First-principles data

## BaW2O6 (barium tungsten oxide) in C2/m, niobium dopant on a tungsten site, site fraction 1/8
r²SCAN+rVV10 results
remark: doubtful: it includes the strain energy of another functional's geometry
energy of substitution: -2.01 eV